DFT results

DFT (PBEsol) gives YPt2Ge2 (I4/mmm) a density of states N(E) averaged over approximately EF ± 0.2 eV of 0.547 states/eV per atom. DFT (LDA) predicts that CHf3N3Zr (No. 71) has a density of states N(E) averaged over approximately EF ± 0.2 eV of 0.263 states/eV per atom. DFT (PBEsol) predicts that AgAu2In2Ni (No. 5) (+2% (010) biaxial strain) has a density of states N(E) averaged over approximately EF ± 0.2 eV of 0.443 states/eV per atom, an E(ε) − E(0) of 5.503 meV/atom and a mean in-plane stress (negative in compression) of 2.348 GPa. hybrid DFT (HSE06) gives Nd2Ru2GeSi (P4mm) (at 4 GPa) a density of states N(E) averaged over approximately EF ± 0.2 eV of 0.517 states/eV per atom, a spin polarization near the Fermi level of -17.69 % and a largest single-site spin moment (m_max) of 3.148 μ_B. SOGGA predicts that TaNbW2C3 (R3m) has a density of states N(E) averaged over approximately EF ± 0.2 eV of 0.424 states/eV per atom. DFT (PBEsol) predicts that B2In2PSb3 (No. 156) has a density of states N(E) averaged over approximately EF ± 0.2 eV of 0.196 states/eV per atom, a shear modulus (VRH average) of 27.73 GPa, a Hill Young's modulus EH of 72.93 GPa, an elastic constant C11 of 94.21 GPa, an elastic constant C12 of 38.96 GPa and an elastic constant C13 of 48.75 GPa. DFT (r2SCAN) gives Ag5Si (No. 189) a density of states N(E) averaged over approximately EF ± 0.2 eV of 0.336 states/eV per atom. TM gives Co3Si (No. 194) (+1% (10-10) biaxial strain) a density of states N(E) averaged over approximately EF ± 0.2 eV of 0.981 states/eV per atom, an E(ε) − E(0) of 3.412 meV/atom and a mean in-plane stress (negative in compression) of 5.299 GPa.